Calculated properties

crystal & space group & case & method & remark & result \\
\hline
Ge1 Hf1 Si1 Zr1 & Pm, monoclinic & - & PBEsol & - & density of states within about 0.2 eV of the Fermi level 0.297 states/eV per atom \\
Co4 Fe5 Ni1 & Cmmm, orthorhombic & under biaxial strain of +0.8% in the (001) plane & PBEsol & - & density of states within about 0.2 eV of the Fermi level 0.995 states/eV per atom; spin polarisation near the Fermi level -71.99 %; largest spin moment on one atom 2.698 μB; energy relative to the unstrained cell 0.322 meV/atom; mean in-plane stress, positive in tension 0.848 GPa \\
ilmenite AgBiO3 & - & lattice fixed to that of NaBiO3 & PBE+D3 & doubtful & density of states within about 0.2 eV of the Fermi level 0.207 states/eV per atom \\
La1 Mo1 N3 & P4mm, tetragonal & - & SCAN & - & density of states within about 0.2 eV of the Fermi level 0.084 states/eV per atom \\
Cu3 Ni3 Sn2 & Pm, monoclinic & uniaxial [001] strain of +1.5% & RPBE & - & density of states within about 0.2 eV of the Fermi level 0.516 states/eV per atom \\
cubic LaTiO3 & Pm-3m & - & PBEsol & - & density of states within about 0.2 eV of the Fermi level 0.392 states/eV per atom \\
beta-tin Si & - & uniaxial [110] strain of -2.4% & r2SCAN & - & density of states within about 0.2 eV of the Fermi level 0.328 states/eV per atom; mean Fermi velocity 13.03 10⁵ m/s; energy relative to the unstrained cell 7.508 meV/atom; uniaxial stress, positive in tension -6.551 GPa \\
Al1 Fe1 La2 O6 & P4/mmm, tetragonal & at a pressure of 10 GPa & PBEsol & - & density of states within about 0.2 eV of the Fermi level 0.241 states/eV per atom; spin polarisation near the Fermi level -57.42 % \\
Ge1 Ni2 Si1 & Pmc21, orthorhombic & under biaxial strain of -3% in the (001) plane & PBE+rVV10L & - & density of states within about 0.2 eV of the Fermi level 0.275 states/eV per atom; energy relative to the unstrained cell 12.61 meV/atom; mean in-plane stress, positive in tension -5.469 GPa \\
In3 Pb5 & P3m1, trigonal & - & PBEsol & - & density of states within about 0.2 eV of the Fermi level 0.557 states/eV per atom \\
C1 Sn1 & Imm2, orthorhombic & - & LDA & - & density of states within about 0.2 eV of the Fermi level 0.284 states/eV per atom \\
Pt1 Se4 Zr1 & P-3m1, trigonal & -3% [11-20] uniaxial strain, lateral dimensions fixed & LDA & - & density of states within about 0.2 eV of the Fermi level 0.181 states/eV per atom \\
Al4 Cu1 & Ccce, orthorhombic & at a pressure of 7.5 GPa & PBE & - & density of states within about 0.2 eV of the Fermi level 0.307 states/eV per atom \\
Cu7 Ni1 & Fm-3m, cubic & under biaxial strain of +2% in the (001) plane & PBEsol & - & density of states within about 0.2 eV of the Fermi level 0.331 states/eV per atom; energy relative to the unstrained cell 3.464 meV/atom; mean in-plane stress, positive in tension 2.568 GPa \\
L1₂-ordered AgPt3 & - & -4.5% [001] uniaxial strain, lateral dimensions fixed & PBEsol & - & density of states within about 0.2 eV of the Fermi level 0.837 states/eV per atom; mean Fermi velocity 4.519 10⁵ m/s; energy relative to the unstrained cell 31.81 meV/atom; uniaxial stress, positive in tension -15.53 GPa \\
Mo1 S4 V1 & P-6m2, hexagonal & - & PBE+D3(BJ) & - & density of states within about 0.2 eV of the Fermi level 0.311 states/eV per atom; spin polarisation near the Fermi level -36.50 %; largest spin moment on one atom 0.691 μB \\
Bi1 Cl1 Hg2 & R3m, rhombohedral & - & PBE+D4 & - & density of states within about 0.2 eV of the Fermi level 0.202 states/eV per atom \\
C1 S2 Ti2 & I4/mmm, tetragonal & - & rev-vdW-DF2 & - & density of states within about 0.2 eV of the Fermi level 0.343 states/eV per atom \\
GaYBi2 & P3m1 & - & PBE & doubtful & density of states within about 0.2 eV of the Fermi level 0.076 states/eV per atom \\
Cd1 Ni1 Sb3 & I4mm, tetragonal & lattice fixed to that of PtCdSb3 & PBE & doubtful & density of states within about 0.2 eV of the Fermi level 0.593 states/eV per atom \\
Au1 Be1 & Pm-3m, cubic & - & r2SCAN & - & density of states within about 0.2 eV of the Fermi level 0.221 states/eV per atom; mean Fermi velocity 14.07 10⁵ m/s; energy relative to the P213 structure 34.83 meV/atom \\
Pb1 Pt2 Si1 & Pmc21, orthorhombic & - & PBEsol & - & density of states within about 0.2 eV of the Fermi level 0.429 states/eV per atom \\
Mo1 N2 Nb1 & P-3m1, trigonal & under biaxial strain of +2% in the (0001) plane & PBEsol & - & density of states within about 0.2 eV of the Fermi level 0.403 states/eV per atom; mean Fermi velocity 5.759 10⁵ m/s; energy relative to the unstrained cell 16.46 meV/atom; mean in-plane stress, positive in tension 12.97 GPa \\
Ge2 Ta1 Ti1 & R-3m, rhombohedral & - & PBE & - & density of states within about 0.2 eV of the Fermi level 0.616 states/eV per atom; mean Fermi velocity 3.983 10⁵ m/s; Drude plasma energy (mean over directions) 4.122 eV; Drude plasma energy (in the basal plane) 4.245 eV; Drude plasma energy (along c) 3.865 eV; resistivity times mean free path, ρλ (mean over directions) 13.52 10⁻¹⁶ Ω m² \\